Calculations on MnZn in Pm-3m with DFT-LDA yield a magnetic moment of 1.35 μB per atom. Calculations on Sr2ZrRuO6 in I4/m with DFT-LDA yield a magnetic moment of 0.20 μB per atom. With DFT-LDA, we obtain for PtPdNi2 in Pmmm a magnetic moment of 0.52 μB per atom. Calculations on nickelous bromide in R-3m with DFT-LDA yield a magnetic moment of 0.67 μB per atom. Calculations on TiNbO4 in I-4m2 (ε_[110] = +1.6%, uniaxial) with TPSS yield a magnetic moment of 0.11 μB per atom. Calculations on CoCu in Pm-3m with WC yield a magnetic moment of 0.74 μB per atom. Calculations on Fe2OSe in R-3m with r2SCAN meta-GGA (remark: not the ground state) yield a magnetic moment of 1.85 μB per atom. With DFT-LDA, we obtain for Co3Ag3Sn2 in R-3m a magnetic moment of 0.34 μB per atom. With GGA-PBEsol, we obtain for La2FeAlO6 in P4/mmm a magnetic moment of 0.23 μB per atom. With HSE06 hybrid DFT, we obtain for manganese silicon nitride in Pna21 (spins antiparallel between neighbouring (001) planes) a magnetic moment of 0.00 μB per atom. Calculations on α-chromium sesquioxide (ε_[11-20] = +2.25%, uniaxial) with PBE+U yield a magnetic moment of 0.00 μB per atom. Calculations on CrTaTe4 in P2/m with DFT-LDA yield a magnetic moment of 0.41 μB per atom. With r2SCAN meta-GGA, we obtain for Ba4AlFeNb2O12 in Amm2 (ε = +4.5% along [010], all other strain components zero) a magnetic moment of 0.25 μB per atom. Calculations on Re6Co2PbO18 in R-3m with PBE+U yield a magnetic moment of 0.08 μB per atom. With r2SCAN meta-GGA, we obtain for MnFeCo3Pt3 in P4mm a magnetic moment of 1.63 μB per atom. With DFT-LDA, we obtain for KTlCr2F6 in Fm-3m (+1% biaxial strain in the (001) plane) a magnetic moment of 0.80 μB per atom. With GGA-PBEsol, we obtain for LiCrPBr in P3m1 (+4.5% biaxial strain in the (0001) plane) a magnetic moment of 0.75 μB per atom. With revTPSS, we obtain for Mn4Sb3As in P-6m2 a magnetic moment of 1.63 μB per atom. Calculations on V3Co2Si in Fd-3m with GGA-PBE yield a magnetic moment of 0.00 μB per atom. Calculations on TiWRuCo in P4mm with GGA-PBE yield a magnetic moment of 0.20 μB per atom. Calculations on Pb2FeNbO6 in Fm-3m (ferromagnetically ordered) with HSE06 hybrid DFT yield a magnetic moment of 0.10 μB per atom. Calculations on FeNiB2 in Amm2 (-1.2% isotropic strain within the (001) plane) with GGA-PBE yield a magnetic moment of 0.29 μB per atom. Calculations on gadolinium disilicate in C2/m with PBE+U yield a magnetic moment of 1.27 μB per atom. Calculations on La3Cr5PbO14 in P321 with r2SCAN meta-GGA yield a magnetic moment of 0.65 μB per atom.